First-principles data

r2SCAN+rVV10 predicts that the etch step *In + *OH + HF(g) → *In-F + H2O(g) (HF turning OH into H2O, with its F going to In) on a-InGaZnO4 surface, OH coverage 6.9 nm⁻² (surface area of 1.16 nm² per cell) (remark: not checked against measurements; a higher saddle may lie on the way; one patch of a glass that a learned potential made; the saddle covers only a later part of the step; the saddle covers only part of the step; the surface is metastable, as it has a lower form) has a reverse barrier height referenced to the adsorbed products of 0.11 eV. RPBE//r2SCAN+rVV10 predicts that the reaction WCl5 → WCl4* + Cl* (dissociative adsorption) on unpassivated Ru(0001) surface (A = 1.01 nm² per surface cell) (remark: r2SCAN+rVV10 missed its lab check on barriers; other bonds change too) has a barrier for the reverse reaction of 0.74 eV. r2SCAN+rVV10 gives O vacancy close to the Si(001)/Si4O5N2 interface (0.3 Å into the amorphous Si4O5N2 from interface 1, total charge 0, reaction: Si-Si + HF → Si-F + H-Si) (remark: one path at one site in one model; not checked against measurements) a reverse energy barrier of 2.66 eV. RPBE//r2SCAN+rVV10 gives the etch step (*Ge)2(*GeH)Ge(OH) + HCl(g) → (*Ge)2(*GeH)GeCl + H2O(g) (HCl replacing OH) on Ge(100)-(2×1), with one OH and one H on each dimer, and every OH on the same side of the row (at the Ge that starts bonded to O at 1.80, Ge at 2.44, Ge at 2.45 and Ge at 2.52 Å, whose 1.80 Å bond breaks, 1.28 nm² cell) (remark: r2SCAN+rVV10 missed its lab check on barriers; a higher saddle may lie on the way; the saddle covers only a later part of the step; the saddle covers only part of the step) a reverse activation barrier with respect to the adsorbed final state of 0.58 eV. HSE predicts that near-interface oxygen vacancy in a-HfO2/a-InGa3Zn2O8 (0.9 Å into the amorphous HfO2 from interface 2, total charge +1, reaction: H in the O vacancy → the vacancy + H on a nearby anion) (remark: one path at one site in one model; the products have a lower arrangement; not checked against measurements) has a reverse energy barrier of 0.11 eV and a total-energy change from initial to final state of 1.51 eV. r2SCAN+rVV10 gives the reaction O-Zr(NMe2)3* + NH3 → O-Zr(NH2)(NMe2)2* + HNMe2 (co-reactant's ligand exchange; following O-H* + Zr(NMe2)4 → O-Zr(NMe2)3* + HNMe2; the grafted Zr is bonded to one O and one OH of the surface) on alpha-cristobalite SiO2 (101) surface, single silanol coverage 4.9 /nm² (A = 1.63 nm² per surface cell) (remark: this method missed its lab check on barriers; a barrierless path may exist; a lower path may exist; other bonds change too) an E_b,rev referenced to the adsorbed products of 2.24 eV. RPBE//r2SCAN+rVV10 predicts that the etch step PF3(g) → F (on 1 Ga) + PF2 (on 1 Ga and 1 N) (PF3 breaking its P-F bond) on adsorbate-free GaN(10-10) (simulation cell of 0.99 nm²) (remark: not checked against measurements; the path starts from an adduct; the saddle covers only a later part of the step; the saddle covers only part of the step) has a reverse activation barrier of 1.44 eV. HISS predicts that near-interface oxygen vacancy in a-HfO2/a-InGaZnO4 (0.1 Å into the amorphous InGaZnO4 from interface 2, total charge +2, reaction: H in the O vacancy + H on a nearby anion → the vacancy + H2) (remark: one path at one site in one model; not checked against measurements) has a reverse energy barrier of 0.14 eV. r²SCAN gives V_N near the Si3N4/GaN interface on the polar faces of GaN (1.2 Å into the amorphous Si3N4 from interface 1, the Ga face, (0001), of GaN against Si3N4, total charge +2, reaction: H in the N vacancy → the vacancy + H on a nearby anion) (remark: one path at one site in one model; a higher saddle may be missing; more than one step, with one saddle converged; the products have a lower arrangement; not checked against measurements) a reverse energy barrier of 2.39 eV. r²SCAN predicts that near-interface oxygen vacancy in a-Al2O3/a-In3GaZn2O8 (0.4 Å into the amorphous Al2O3 from interface 2, total charge +1, reaction: H in the O vacancy → the vacancy + H on a nearby anion) (remark: one path at one site in one model; the products have a lower arrangement; not checked against measurements) has a reverse energy barrier of 0.49 eV and a total-energy change from initial to final state of 1.20 eV. HSE06-D3(BJ)//r2SCAN+rVV10 predicts that the reaction H* + H* → H2(g) (recombinative desorption) at the two atoms of the upper terrace's last dimer (Ge-H and Ge-H) on otherwise clean Si(001)-2×1 with rebonded SB steps (4.73 nm² cell) (remark: r2SCAN+rVV10 missed its lab check on barriers; a structure isn't fully relaxed; the steps were kept buckled, though a level form with spins is lower in some methods) has an E_b,rev referenced to the adsorbed products of 0.78 eV. RPBE//r2SCAN+rVV10 gives the reaction O-H* + ZrCp(NMe2)3 → O-Zr(C5H5)(NMe2)2* + HNMe2 (first ligand exchange) on amorphous HfO2 with 6.7 OH groups per square nanometer (A = 1.19 nm² per surface cell) (remark: r2SCAN+rVV10 missed its lab check on barriers; a barrierless path may exist; one patch of a glass that a learned potential made; other bonds change too) an E_b,rev referenced to the adsorbed products of 0.78 eV and an overall energy barrier including desorption (largest rise from any state to a later one) of 0.93 eV. HSE predicts that non-defect O atom near the interface of a-InGaZnO4 with an a-SiO2 overlayer (interface model 2) (1.7 Å into the amorphous SiO2 from interface 1, total charge +1, reaction: O-H → H on another O, sought towards the channel's middle) (remark: one path at one site in one model; not checked against measurements) has a reverse energy barrier of 1.18 eV. HSE predicts that a Si dangling bond (backed by two Si and one Ge, a centre of the Pb family) near the interface of Si0.75Ge0.25(001)/SiO2 interface with Si0.75Ge0.25 pseudomorphically strained to Si (0.9 Å into the Si0.75Ge0.25 from interface 1, total charge 0, reaction: Si-H → bare Si + H in a nearby bond) (remark: one path at one site in one model; more than one step, with one saddle converged; the products have a lower arrangement; this method missed its lab check) has a reverse energy barrier of 0.56 eV. HSE predicts that an O dangling bond (backed by one Si) near the interface of SiO2 on Si(001) (3.8 Å into the amorphous SiO2 from interface 1, total charge 0, reaction: O-H + H′2 → O-H′ + HH′) (remark: one path at one site in one model; this method missed its lab check) has a reverse energy barrier of 2.88 eV. rev-vdW-DF2//r2SCAN+rVV10 predicts that the ligand transfer O* + CCl4 → O-CCl3* + Cl*, which hands Cl to a top Al atom (originally bonded to 3 O) on clean (0001) facet of α-Al2O3 (surface area of 1.37 nm² per cell) (remark: not checked against measurements; other bonds change too; the saddle may be that of another motion) has a reverse activation barrier, E_a,rev of 2.53 eV. rev-vdW-DF2//r2SCAN+rVV10 gives the etch step (*Si)CF3 + HF(g) → *SiF + CHF3(g) (HF breaking the last C-Si back bond; once the site has reacted with 2 F2; C in place of the reacting Si atom) on (100) silicon with a 2×1 dimer reconstruction and every dimer atom singly F-terminated (simulation cell of 1.18 nm²) (remark: r2SCAN+rVV10 missed its lab check on barriers; may include the relief of strain in an etched pit) a reverse activation barrier with respect to the adsorbed final state of 3.11 eV. HISS predicts that an O vacancy near the interface of amorphous Al2O3 on amorphous InGa3Zn2O8 (0.8 Å into the amorphous InGa3Zn2O8 from interface 2, total charge +2, reaction: H in the O vacancy + H on a nearby anion → the vacancy + H2) (remark: one path at one site in one model; not checked against measurements) has a reverse energy barrier of 1.29 eV. HSE gives near-interface oxygen vacancy in a-HfO2/a-InGaZn4O7 (5.5 Å into the amorphous HfO2 from interface 2, total charge +2, reaction: H in the O vacancy + H on a nearby anion → the vacancy + H2) (remark: one path at one site in one model; the H2 is bound to the site; more than one step, with one saddle converged; not checked against measurements) a reverse energy barrier of 0.36 eV. r²SCAN predicts that an O vacancy near the interface of amorphous Al2O3 on bixbyite In2O3(001) (7.2 Å into the bixbyite In2O3 from interface 2, total charge 0, reaction: the O vacancy + H2 → 2 H on its cations) (remark: one path at one site in one model; an end point may not be fully relaxed; not checked against measurements) has a reverse energy barrier of 1.30 eV. RPBE//r2SCAN+rVV10 predicts that the reaction Ge2H6(g) → GeH3* + GeH3* (dissociative adsorption) at the two atoms of one dimer (bare Si and bare Si) on otherwise H-covered Si0.25Ge0.75(001)-2×1 (2.51 nm² cell) (remark: r2SCAN+rVV10 missed its lab check on barriers; a lower path may exist; one random arrangement of the alloy; other bonds change too; the product isn't quite the equation's) has a barrier for the reverse reaction of 1.25 eV. HSE06-D3(BJ)//r2SCAN+rVV10 gives the etch step (*N)SiF3 + *Si-F → *N-*Si + SiF4(g), where the two that stay were already bonded before the step (SiF4 leaving, with a neighbour's F; once the site has reacted with 2 HF) on β-Si3N4(0001) with 6.0 F and 6.0 NH per nm² (1.50 nm² cell) (remark: r2SCAN+rVV10 missed its lab check on barriers; a higher saddle may lie on the way; the product is barely a minimum; the saddle covers only part of the step) a reverse barrier height referenced to the adsorbed products of 0.04 eV. r²SCAN predicts that an O vacancy near the interface of Al2O3 on Al0.25Ga0.75N(0001) (1.1 Å into the amorphous Al2O3 from interface 2, the N face, (000-1), of Al0.25Ga0.75N against Al2O3, total charge +1, reaction: H in the O vacancy → the vacancy + H on a nearby anion) (remark: one path at one site in one model; the products have a lower arrangement; not checked against measurements) has a reverse energy barrier of 0.72 eV and a total-energy change from initial to final state of 1.47 eV. RPBE gives non-defect Si-O bond near the interface of a-SiO2 covered by a-HfO2 (1.3 Å into the amorphous SiO2 from interface 1, total charge 0, reaction: Si-O + HF → Si-F + H-O) (remark: one path at one site in one model; an end point may not be fully relaxed; more than one step, with one saddle converged; not checked against measurements) a reverse energy barrier of 0.06 eV. RPBE//r2SCAN+rVV10 gives the etch step *Pt + *O → PtO(g) (the Pt is an adatom, and takes O from the terrace) on Pt(111) with 0.9 O per nm² on its terrace (1.07 nm² cell) (remark: not checked against measurements; its electronic state is in doubt; the product is barely a minimum) a reverse barrier height referenced to the adsorbed products of 0.06 eV. LC-ωPBE predicts that Si dangling bond with two N and one O back bonds near the Si(001)/Si2N2O interface (3.5 Å into the amorphous Si2N2O from interface 1, total charge 0, reaction: Si• + HCl → Si-Cl + H) (remark: one path at one site in one model; an end point may not be fully relaxed; more than one step, with one saddle converged; the products have a lower arrangement; not checked against measurements) has a reverse energy barrier of 0.24 eV. HSE predicts that a Si dangling bond (backed by three N) near the interface of Si3N4 on the polar faces of Al0.25Ga0.75N (1.0 Å into the amorphous Si3N4 from interface 2, the N face, (000-1), of Al0.25Ga0.75N against Si3N4, total charge 0, reaction: Si• + H2 → Si-H + H) (remark: one path at one site in one model; the products have a lower arrangement; not checked against measurements) has a reverse energy barrier of 0.12 eV and a total-energy change from initial to final state of 0.45 eV. r2SCAN+rVV10 predicts that a C dangling bond (backed by three Si) near the interface of SiO2 on the polar faces of 4H-SiC (0.8 Å into the 4H-SiC from interface 2, the C face, (000-1), of 4H-SiC against SiO2, total charge 0, reaction: C• + H2 → C-H + H) (remark: one path at one site in one model; the H2 is bound to the site; the released atom ends up bonded, not free; the same calculation in HSE06 missed its lab check) has a reverse energy barrier of 0.90 eV. HISS gives a single O vacancy near where noncrystalline Al2O3 meets the (11-20) face of ZnO (0.5 Å into the amorphous Al2O3 from interface 1, total charge +2, reaction: H in the O vacancy + H on a nearby anion → the vacancy + H2) (remark: one path at one site in one model; the products have a lower arrangement; not checked against measurements) a reverse energy barrier of 0.36 eV and a total-energy change from initial to final state of 0.52 eV. HSE06-D3(BJ)//r2SCAN+rVV10 gives the etch step *ZnF2 + *O + HF(g) + H2O(g) → *ZnF2-F + *O-H + H2O(g) (HF splitting its H-F bond over ZnF2 and O, with H2O as the proton's relay) on fluorinated wurtzite ZnO(0001), with 5.6 bridging F per nm² (surface area of 1.08 nm² per cell) (remark: not checked against measurements; a higher saddle may lie on the way; other bonds change too; the barrier may be largely the molecule's release from another site; the polar slab has an unscreened field; the product isn't quite the equation's) a reverse barrier height referenced to the adsorbed products of 1.16 eV. r2SCAN+rVV10 predicts that non-defect Al-O bond near the interface of a-InGaZn4O7 covered by a-Al2O3 (2.9 Å into the amorphous Al2O3 from interface 1, total charge 0, reaction: Al-O + H2 → Al-H + H-O) (remark: one path at one site in one model; not checked against measurements) has a reverse energy barrier of 0.13 eV. rev-vdW-DF2//r2SCAN+rVV10 gives the etch step *NbOCl2 + *Cl → NbOCl3(g) (the Nb is an adatom, and takes Cl from the terrace) on Nb(110) with 4.9 Cl per nm² on its terrace (1.23 nm² cell) (remark: not checked against measurements) a reverse barrier height referenced to the adsorbed products of 0.30 eV and an overall barrier including desorption (largest rise from any state to a later one) of 4.48 eV.